Calculated properties

cubic LaCoO3 (#221), 2.5 GPa; WC (remark: doubtful); maximum atom-resolved spin moment: 1.369 μ_B
hexagonal MoReS4 (#187), 1 GPa; HSE06; maximum atom-resolved spin moment: 0.775 μ_B
monoclinic V2AgF8 (#14); r²SCAN; maximum atom-resolved spin moment: 1.560 μ_B
Ir3VO6 (R3); GGA-PBE; maximum atom-resolved spin moment: 1.869 μ_B
monoclinic Sr2NiGaF9 (#4); PBE+U; maximum atom-resolved spin moment: 1.830 μ_B
trigonal TiMoN2 (#156); HSEsol; maximum atom-resolved spin moment: 0.405 μ_B
BaMnPAs (I4/mmm), +1.6% biaxial strain in the (110) plane; GGA-PBEsol; maximum atom-resolved spin moment: 2.903 μ_B; average in-plane stress (σ_xx + σ_yy)/2 (tensile > 0): 2.027 GPa
trigonal VNb3S4Se4 (#164), +1% (0001) biaxial strain; PBE+D3(BJ) (remark: doubtful); maximum atom-resolved spin moment: 0.713 μ_B
hexagonal MnFeAs (#189), +0.75% (10-10) biaxial strain; GGA-PBE; maximum atom-resolved spin moment: 3.085 μ_B; E_strain: 1.142 meV atom⁻¹; average in-plane stress (σ_xx + σ_yy)/2 (tensile > 0): 1.823 GPa [experiment: unstrained MnFeAs (tetragonal, P4/nmm): ordered moment 3.6 μB (for Mn, 290 K)]
BaFeF4 (Cmc21); RPBE; maximum atom-resolved spin moment: 3.659 μ_B [experiment: ordered moment 4.2 μB (for Fe)]
rhombohedral NaCrSe2 (#166); HSE06; maximum atom-resolved spin moment: 3.248 μ_B [experiment: ordered moment 2.3 μB (for Cr, neutron diffraction)]
Hf3VS8 (P-3m1); rVV10; maximum atom-resolved spin moment: 1.103 μ_B
monoclinic Cs6V2O7 (#14); PBE+U; maximum atom-resolved spin moment: 0.950 μ_B
monoclinic NaFeO2 (#12), +2.4% (100) biaxial strain, out-of-plane dimension fixed; AM05; maximum atom-resolved spin moment: 3.824 μ_B [experiment: unstrained NaFeO2 (β, Pna21): ordered moment 4.2 μB (for Fe, 290 K)]
orthorhombic CdCoF4 (#65); PBEsol+U; maximum atom-resolved spin moment: 2.718 μ_B
rhombohedral LaBi2FeO6 (#146), 15 GPa; LDA; maximum atom-resolved spin moment: 4.034 μ_B
rhombohedral BiMn2ScO6 (#146); GGA-PBE; maximum atom-resolved spin moment: 4.039 μ_B
monoclinic Cs4Mn2O5 (#8); PBE+U; maximum atom-resolved spin moment: 3.860 μ_B
monoclinic NiMnV2O7 (#5); r²SCAN; maximum atom-resolved spin moment: 4.261 μ_B
CoMnP2O8 (P21/m); r²SCAN; maximum atom-resolved spin moment: 3.720 μ_B
rhombohedral CuFeMn2O6 (#146); r²SCAN; maximum atom-resolved spin moment: 3.667 μ_B
Ni2NBr (P-6m2); HSE06; maximum atom-resolved spin moment: 1.579 μ_B
Zr3CrN4 (C2/m), at 10 GPa; HSE06 (remark: doubtful); maximum atom-resolved spin moment: 2.305 μ_B
rhombohedral NiO (#166); PBE+U; maximum atom-resolved spin moment: 1.751 μ_B [experiment: ordered moment 2 μB (rhombohedral, for Ni, neutron diffraction)]
maricite-type AgMnVO4; r²SCAN; maximum atom-resolved spin moment: 4.500 μ_B
rhombohedral CdMn2ZnTe4 (#160), uniaxial [11-20] strain of +1.6%; GGA-PBE; maximum atom-resolved spin moment: 4.298 μ_B; E_strain: 0.964 meV atom⁻¹; uniaxial stress σ (positive in tension): 0.604 GPa
orthorhombic V2MnB2 (#58); GGA-PBE; maximum atom-resolved spin moment: 0.000 μ_B
hexagonal ZrVS4 (#187); HSE03; maximum atom-resolved spin moment: 1.181 μ_B
cubic Mo4GaTe8 (#216), +2% (001) biaxial strain; GGA-PBEsol; maximum atom-resolved spin moment: 0.183 μ_B
monoclinic TaTiV2O8 (#8); HSE06; maximum atom-resolved spin moment: 1.347 μ_B
orthorhombic Na3FeO4 (#31), +1.6% (001) biaxial strain; LDA; maximum atom-resolved spin moment: 1.922 μ_B; E_strain: 1.898 meV atom⁻¹; average in-plane stress (σ_xx + σ_yy)/2 (tensile > 0): 1.653 GPa
hexagonal Sc3TiO6 (#189), cell parameters taken from Y3TiO6; HSEsol; maximum atom-resolved spin moment: 0.506 μ_B